Simulation summary

SevenNet-l3i5 (machine-learned potential) run on cubic barium lanthanum gallium oxide (BaLaGa2O6) in Fm-3m finished: longitudinal sound speed in the polycrystalline material = 5.992 km/s, polycrystalline shear wave velocity = 3.157 km/s, θ_D from elastic constants = 451.7 K
DFT (PBEsol) run on orthorhombic intermetallic SrAgZn2Sn in Imm2 finished: longitudinal sound speed in the polycrystalline material = 3.661 km/s, polycrystalline shear wave velocity = 1.882 km/s, θ_D from elastic constants = 224.0 K
DFT (PBEsol) run on monoclinic intermetallic SrCaBi3 in C2/c finished: longitudinal sound speed in the polycrystalline material = 2.855 km/s, polycrystalline shear wave velocity = 1.475 km/s, θ_D from elastic constants = 153.4 K
PET-MAD-S 1.6 (machine-learned potential) run on cubic copper platinum antimonide (CuPtSb) in F-43m finished: longitudinal sound speed in the polycrystalline material = 3.424 km/s, polycrystalline shear wave velocity = 0.930 km/s, θ_D from elastic constants = 119.0 K
DFT (PBEsol) run on Sc3In3SnGe2Al3 in P-1 finished: longitudinal sound speed in the polycrystalline material = 4.683 km/s, polycrystalline shear wave velocity = 2.524 km/s, θ_D from elastic constants = 311.5 K
PET-OMAD-S (machine-learned potential) run on cubic intermetallic Y2CuIn in Fm-3m finished: longitudinal sound speed in the polycrystalline material = 3.935 km/s, polycrystalline shear wave velocity = 2.014 km/s, θ_D from elastic constants = 235.3 K
hybrid DFT (HSE06) run on monoclinic ordered Mg0.5Zn0.25Cd0.25Se in Cm finished: longitudinal sound speed in the polycrystalline material = 4.242 km/s, polycrystalline shear wave velocity = 2.111 km/s, θ_D from elastic constants = 237.5 K
DFT (PBEsol) run on orthorhombic intermetallic HfPt2 in Cmcm finished: longitudinal sound speed in the polycrystalline material = 3.826 km/s, polycrystalline shear wave velocity = 1.605 km/s, θ_D from elastic constants = 211.4 K
DFT-LDA run on tetragonal Zn2PbGeP4 in I-4 finished: longitudinal sound speed in the polycrystalline material = 5.141 km/s, polycrystalline shear wave velocity = 2.948 km/s, θ_D from elastic constants = 354.4 K
PET-OMAD-S+D3(BJ) (machine-learned potential) run on cubic yttrium palladium arsenide (YPdAs) in F-43m finished: longitudinal sound speed in the polycrystalline material = 4.949 km/s, polycrystalline shear wave velocity = 2.506 km/s, θ_D from elastic constants = 307.7 K
DFT (PBEsol) run on orthorhombic intermetallic LaNi4Ga in Cmmm finished: longitudinal sound speed in the polycrystalline material = 5.132 km/s, polycrystalline shear wave velocity = 2.680 km/s, θ_D from elastic constants = 368.0 K
PET-OMAD-S (machine-learned potential) run on cubic Mg6GeO8 in Fm-3m finished: longitudinal sound speed in the polycrystalline material = 8.523 km/s, polycrystalline shear wave velocity = 5.180 km/s, θ_D from elastic constants = 792.7 K
DFT (PBEsol) run on orthorhombic intermetallic Gd2MnCo2 in Immm (remark: not the ground state) finished: longitudinal sound speed in the polycrystalline material = 3.686 km/s, polycrystalline shear wave velocity = 1.637 km/s, θ_D from elastic constants = 213.4 K
DFT (PBEsol) run on monoclinic Ge2SnTeS3 in Cm finished: longitudinal sound speed in the polycrystalline material = 3.203 km/s, polycrystalline shear wave velocity = 1.603 km/s, θ_D from elastic constants = 186.0 K
DFT (PBEsol) run on Sr2Ag3 in Immm finished: longitudinal sound speed in the polycrystalline material = 3.224 km/s, polycrystalline shear wave velocity = 1.575 km/s, θ_D from elastic constants = 177.2 K
PET-OMAD-S (machine-learned potential) run on cubic intermetallic ScPdSn in F-43m finished: longitudinal sound speed in the polycrystalline material = 4.139 km/s, polycrystalline shear wave velocity = 1.529 km/s, θ_D from elastic constants = 187.1 K
PET-MAD-S 1.6 (machine-learned potential) run on half-Heusler NbIrGe in F-43m finished: longitudinal sound speed in the polycrystalline material = 4.991 km/s, polycrystalline shear wave velocity = 2.682 km/s, θ_D from elastic constants = 339.4 K
DFT (PBEsol) run on tetragonal intermetallic CrMn2Pt in P4/mmm (remark: doubtful) finished: longitudinal sound speed in the polycrystalline material = 5.509 km/s, polycrystalline shear wave velocity = 3.369 km/s, θ_D from elastic constants = 479.7 K
DFT-LDA run on monoclinic ordered Sn0.25Ge0.75S2 in C2 (remark: doubtful: it relaxed to a cell whose proportions differ from the given one's by over 8%) finished: longitudinal sound speed in the polycrystalline material = 3.606 km/s, polycrystalline shear wave velocity = 2.081 km/s, θ_D from elastic constants = 243.0 K
PET-OMat-S (machine-learned potential) run on cubic intermetallic TaMn4Rh in F-43m finished: longitudinal sound speed in the polycrystalline material = 5.732 km/s, polycrystalline shear wave velocity = 2.987 km/s, θ_D from elastic constants = 428.4 K
PET-OMAD-S (machine-learned potential) run on NbNiCuAl in F-43m finished: longitudinal sound speed in the polycrystalline material = 5.378 km/s, polycrystalline shear wave velocity = 2.358 km/s, θ_D from elastic constants = 333.9 K
SevenNet-0 (machine-learned potential) run on cubic calcium aluminum tantalum oxide (Ca2AlTaO6) in Fm-3m finished: longitudinal sound speed in the polycrystalline material = 7.449 km/s, polycrystalline shear wave velocity = 4.184 km/s, θ_D from elastic constants = 612.4 K
PET-OMAD-S (machine-learned potential) run on cubic intermetallic Ti6ZnSn in Pm-3 finished: longitudinal sound speed in the polycrystalline material = 5.431 km/s, polycrystalline shear wave velocity = 2.894 km/s, θ_D from elastic constants = 379.2 K
hybrid DFT (HSE06) run on tetragonal intermetallic SrMg6InGa in P4mm finished: longitudinal sound speed in the polycrystalline material = 4.625 km/s, polycrystalline shear wave velocity = 2.617 km/s, θ_D from elastic constants = 296.6 K